Simulation summary

We ran learned potential, on a structure that it relaxed and DFT didn't on the (111) surface of FeNiPt2 (space group P4/mmm) and found that its MLIP adsorption energy of C (MLIP-relaxed structure, no DFT relaxation) is 2.50 eV, its MLIP adsorption energy of O (MLIP-relaxed structure, no DFT relaxation) is 0.45 eV and its E_ads(C) − E_ads(O) from an MLIP (MLIP-relaxed structure, no DFT relaxation) is 2.05 eV.
When the (110) facet of NiPdIn2 (space group Fm-3m) (slab: large) is calculated with learned potential, on a structure that it relaxed and DFT didn't, the MLIP adsorption energy of C (MLIP-relaxed structure, no DFT relaxation) is 3.59 eV, the MLIP adsorption energy of CH3 at the MLIP-relaxed geometry, without DFT relaxation is 1.09 eV and the adsorption energy difference (C minus CH3) from a machine-learning interatomic potential at its own optimized geometry without DFT reoptimization is 2.50 eV.
When the (0001) facet of Pt9Au5GeB2 (space group P31m) (slab: large) is calculated with learned potential, on a structure that it relaxed and DFT didn't, the MLIP adsorption energy of C (MLIP-relaxed structure, no DFT relaxation) is 3.84 eV, the MLIP adsorption energy of CH3 at the MLIP-relaxed geometry, without DFT relaxation is 0.90 eV and the adsorption energy difference (C minus CH3) from a machine-learning interatomic potential at its own optimized geometry without DFT reoptimization is 2.94 eV.
When the (111) facet of ScCu4Al (space group F-43m) is calculated with learned potential, on a structure that it relaxed and DFT didn't, the MLIP adsorption energy of C (MLIP-relaxed structure, no DFT relaxation) is 2.02 eV.